Simulation summary

Q: What does RPBE give for interstitial H at the (114)[1-10] symmetric tilt grain boundary in C11b MoSi2 (one solute atom per 0.81 nm²) (remark: not checked against measurements; the fracture surfaces are metastable)?
A: The Rice-Wang change in the work of separation per solute atom (negative if embrittling) (solute at its most stable site on either fracture surface) is -0.67 eV.

Q: What does rev-vdW-DF2 give for gamma′-AlCu$_3$?
A: The shortest Al-Cu distance is 2.587 Å and the shortest Cu-Cu distance is 2.581 Å.

Task: estimate the harmonic transition-state theory on rev-vdW-DF2 result for the reaction Rh(Me-amd)* → Rh(CH3NC(CH2)NCH3)* + H* on Si-terminated MnP-type RhSi(011) (axes b < a < c) (Me-amd: N,N'-dimethylacetamidinate) (remark: this method missed its lab check on barriers).
Answer: log10 of the forward rate constant in s⁻¹ (200 °C) -0.9, log10 of the forward rate constant in s⁻¹ (300 °C) 1.3, log10 of the forward rate constant in s⁻¹ (400 °C) 2.8 and log10 of the backward rate constant in s⁻¹ (300 °C, per site at unit coverages) 3.5

Q: What does r2SCAN meta-GGA give for near-interfacial V_O in an amorphous Al$_2$O$_3$/InGa$_3$Zn$_2$O$_8$ bilayer, both layers amorphous (d = 2.8 Å from interface 2 into a-InGa$_3$Zn$_2$O$_8$, first shell 3 Ga / 1 Zn) (remark: one site in one model; a lower structure may be missing; the same calculation in HSE06 missed its lab check)?
A: The effective correlation energy U (charge +1) is -1.30 eV.

Task: estimate the B2GP-PLYP-D3(BJ)//ωB97X-D3(BJ) result for the gas-phase dissociation Ta(NMe2) → Ta + NMe2 (remark: not checked against measurements; spin-contaminated; an atom's spin-orbit lowering may be too small).
Answer: bond dissociation energy at 0 K 3.61 eV

Q: What does DFT (PBEsol) give for nickel on the aluminum sublattice at the asymmetric Σ75 boundary between (3 $\bar{4}$ 0) and (2 $\bar{1}$1 10) grains of CsCl-type NiAl misoriented by 52.2° (areal antisite concentration of 1.63 nm⁻², lowest-energy geometry obtained) (remark: not checked against measurements; may depend on the cell's size)?
A: The segregation energy from a substitutional site in bulk NiAl (negative if bound) (mean per antisite atom) is -0.81 eV.

Q: What does PBE0-D3(BJ)//ωB97X-D3(BJ) give for the gas-phase reaction of CuCl with CH$_3$OH giving the oxidative-addition product CuH(CH$_3$O)Cl (remark: the same calculation in ωB97M-V missed its lab check on transition metals' reaction enthalpies; a species has a lower, rearranged form; a species is a high-lying triplet, not what would really form)?
A: The reaction enthalpy at 298 K is 191.3 kJ/mol.

Task: estimate the r2SCAN meta-GGA result for a boron interstitial defect in α-Ti (lowest-energy state along the hop path) (remark: the same calculation in PBEsol missed its lab check).
Answer: lowest principal value of the elastic dipole (positive if it expands the crystal) 6.3 eV, middle principal value of the elastic dipole (positive if it expands the crystal) 6.3 eV and highest principal value of the elastic dipole (positive if it expands the crystal) 9.8 eV